At the TASK level, Cu replacing In, plus added H, near the interface of an amorphous HfO2 layer on amorphous In2O3 (3.2 angstroms inside the In2O3 (amorphous) from interface 1) (remark: one site in one model; shallow levels aren't counted; includes a wider rearrangement of the stack; a more oxidized form may be more stable; its depth differs with its charge) shows a stable charge with the Fermi level at the VBM of amorphous In2O3 of 4 e and a stable charge with the Fermi level at the CBM of amorphous In2O3 of 0.00 e.